Computed values

- monoclinic barium copper nitride (BaCuN) (C2/c), (001) facet, terminated by half a layer of Ba, with Ba and N beneath: DFT (r2SCAN) tensile surface stress averaged over directions 0.4 N/m
- rhombohedral palladium phosphide (Pd7P3) (R-3), (11-20) facet, terminated by 2 Pd, with P beneath: DFT (r2SCAN) tensile surface stress averaged over directions 1.7 N/m
- orthorhombic Dy-Ni-Ga compound DyNiGa2(021) (Cmcm), Dy-terminated, with Ga beneath: DFT (r2SCAN) tensile surface stress averaged over directions 2.3 N/m
- orthorhombic Sc-Co-Al compound ScCo6Al5(001) (Cmmm), terminated by half a layer of ScAl2, with 3 Co beneath: DFT (r2SCAN) tensile surface stress averaged over directions 3.0 N/m
- triclinic lanthanum tin oxide (La6SnO12) (P-1), (111) facet, terminated by 3 O, with O beneath: DFT (r2SCAN) tensile surface stress averaged over directions 0.8 N/m
- Ag2PO4 (Fddd), (111) surface, ending in Ag over O: DFT (r2SCAN) tensile surface stress averaged over directions 1.0 N/m
- monoclinic strontium lanthanum iodide (SrLaI4) (C2/c), (11-1) facet, I-terminated, with I and La beneath: r2SCAN+rVV10 tensile surface stress averaged over directions 0.3 N/m
- tetragonal hafnium zirconium silicide (HfZr2Si2) (P4/mbm), (110) facet, terminated by half a layer of Hf, with Zr beneath: DFT (r2SCAN) tensile surface stress averaged over directions 1.2 N/m
- monoclinic cerium ytterbium sulfide (CeYb3S6) (P2_1/m), (100) facet, S-terminated, with Yb beneath: r2SCAN+rVV10 tensile surface stress averaged over directions 0.7 N/m
- Co2VSi (Fm-3m), (111) surface, ending in half a plane of Si over Co: DFT (r2SCAN) tensile surface stress averaged over directions 2.3 N/m
- triclinic C22H18CuN10O14S4(10-1) (P-1), terminated by 2 H (out of OH2), with S, C, O (out of OH2) and C beneath: r2SCAN+rVV10 tensile surface stress averaged over directions 0.0 N/m
- orthorhombic Pt-Zn compound Pt7Zn12(010) (Pbam), PtZn-terminated, with Zn beneath: DFT (r2SCAN) tensile surface stress averaged over directions 0.4 N/m
- Y2In (P63/mmc), (10-10) surface, ending in YIn over 2 Y: DFT (r2SCAN) tensile surface stress averaged over directions 1.4 N/m
- monoclinic La-Mg-Zn compound LaMg3Zn2(010) (C2/m), LaMg3Zn2-terminated, with LaMg3Zn2 beneath: DFT (r2SCAN) tensile surface stress averaged over directions 0.3 N/m
- Ti5Si (R32), (01-12) surface, ending in half a plane of TiSi over Ti: DFT (r2SCAN) tensile surface stress averaged over directions 1.3 N/m
- orthorhombic BaVO2(SeO3)F(100) (Pbca), terminated by O (out of BaO), with Se, O, 2 O, Ba (out of BaO), F, V, O, O, V, F and BaO beneath: DFT (r2SCAN) tensile surface stress averaged over directions 0.3 N/m